Computed values

orthorhombic WTi3O8 (Immm, #71); BLYP; density of electronic states g(E) within roughly 0.4 eV on either side of the Fermi level: 0.557 states/eV per atom; spin polarisation in the vicinity of the Fermi level: 13.85 %; maximum atom-resolved spin moment: 0.351 μ_B
Fe3Si4 (I4/mmm); PET-OMat-S (machine-learned potential); Hill-averaged shear modulus G_H: 60.89 GPa; aggregate Young's modulus Y (VRH): 164.4 GPa; elastic tensor component C11: 227.0 GPa; elastic tensor component C12: 193.1 GPa; elastic tensor component C13: 112.1 GPa; elastic tensor component C33: 354.6 GPa
monoclinic NbSe2 (niobium diselenide) (C2/m, #12); r²SCAN+D3(BJ); ⟨d⟩ from the Se site to its 3 NNs: 2.598 Å
tetragonal SnAuCu (I4/mmm, #139); LDA; wavenumber of the lowest-lying optical phonon at the Brillouin zone centre (negative if imaginary): 55.11 cm^-1
tetragonal TaZrLuO6 (P42nm, #102); PBEsol; elastic tensor component C13: 139.4 GPa; elastic tensor component C33: 436.4 GPa; elastic tensor component C44: 83.08 GPa; Poisson's ratio (Voigt–Reuss–Hill average): 0.307
Hf3NbCN3 (Pm-3m); HSE06; density of electronic states g(E) within roughly 0.2 eV on either side of the Fermi level: 0.285 states/eV per atom
orthorhombic V3CN2 (Amm2, #38); HSE06; density of electronic states g(E) within roughly 0.2 eV on either side of the Fermi level: 0.176 states/eV per atom
tetragonal InRb2H5 (I4mm, #107); HISS; wavenumber of the lowest-lying optical phonon at the Brillouin zone centre (negative if imaginary): -287.7 cm^-1